N12 run on AlAsIn2Sb2 (space group P3m1), biaxially strained by +2% in the (0001) plane finished: strain energy per atom = 7.274 meV atom⁻¹, mean in-plane stress σ∥ (positive = tensile) = 1.888 GPa
MACE-MPA-0 (machine-learned potential) run on Cs2CdS2 (space group Ibam), -1.6% biaxial strain in the (010) plane finished: strain energy per atom = 2.382 meV atom⁻¹, mean in-plane stress σ∥ (positive = tensile) = -0.670 GPa
r²SCAN run on Mg2Zn3CdS2Se4 (space group P1), -3% biaxial strain in the (100) plane finished: strain energy per atom = 15.36 meV atom⁻¹, mean in-plane stress σ∥ (positive = tensile) = -3.565 GPa
BEEF-vdW run on ordered Ba0.5Sr0.5O2 (space group Cmmm), biaxially strained by +1% in the (100) plane, cell otherwise fixed finished: strain energy per atom = 1.032 meV atom⁻¹, mean in-plane stress σ∥ (positive = tensile) = 1.357 GPa